Simulation summary

With harmonic transition-state theory on RPBE//rev-vdW-DF2, we obtain for the dissociation of adsorbed MoI2 into adsorbed MoI and I on N-precovered Mo(110) (10.7 N atoms per nm²) (slab cell with a surface area of 1.12 nm²) (remark: the layer rearranges into a lower form than its reference; the surface itself rearranges; the layer has a lower arrangement that the search missed; the barrier may be too high, as the path starts above the reactants' lowest state; the layer rearranges into a higher form than its reference, and a lower one may exist) a log10 of the backward rate constant in s⁻¹ (300 °C, per site at unit coverages) of -7.3. With harmonic transition-state theory on RPBE//rev-vdW-DF2, we obtain for the reaction HI* + O* → OH* + I* on Si-terminated hexagonal MoSi2(10-11) (remark: the surface itself rearranges) a log10 of the backward rate constant in s⁻¹ (300 °C, per site at unit coverages) of 3.7. With harmonic transition-state theory on optB88-vdW//rev-vdW-DF2, we obtain for the reaction Ru(dmbd)(CO)2* → Ru(CO)2* + dmbd* on Ru(10-15) (dmbd: 2,3-dimethylbutadiene) (remark: the same calculation in rev-vdW-DF2 missed its lab check on barriers) a log10 of the backward rate constant in s⁻¹ (300 °C, per site at unit coverages) of 6.4. Calculations on the reaction TiF4* + SiI3* → TiF3* + SiFI3* on Si-terminated C49-TiSi2(021) (axes a < c < b) with harmonic transition-state theory on RPBE//rev-vdW-DF2 (remark: the surface itself rearranges; further bonds break past the saddle) yield a log10 of the backward rate constant in s⁻¹ (300 °C, per site at unit coverages) of 12.0.